Si₃Ge:O (P-4m2, [O] = 7.5×10²⁰ cm⁻³, 6.25% of Ge sites), ordered alloy, periodic array of neutral dopants, at the undoped r2SCAN lattice, site symmetry mm2, no spin-orbit coupling; r2SCAN meta-GGA (remark: not checked against measurements; the valence band edge is ill-defined); theoretical mean energy of the impurity band in the gap (above the valence band edge) 0.49 eV; theoretical bottom of the impurity band in the gap (above the valence band edge) 0.29 eV; theoretical top of the impurity band in the gap (above the valence band edge) 0.81 eV; filling of the impurity band in the gap 0.0 %; share on O of the impurity band in the gap 1 %; share on O's neighbors of the impurity band in the gap 42 %
β-Ga2O3 (C2/m) with P on 4.17% of the Ga sites (1.6×10²¹ cm⁻³), periodic array of neutral dopants, site beside 4 O, at the undoped r2SCAN lattice, site symmetry m, no spin-orbit coupling; TASK on r2SCAN geometries (remark: not checked against measurements; another form is close in energy, and other methods may prefer it); theoretical mean energy of the impurity band in the gap (above the valence band edge) 2.85 eV; theoretical bottom of the impurity band in the gap (above the valence band edge) 2.63 eV; theoretical top of the impurity band in the gap (above the valence band edge) 2.90 eV; filling of the impurity band in the gap 100 %; share on P of the impurity band in the gap 35 %; share on P's neighbors of the impurity band in the gap 45 %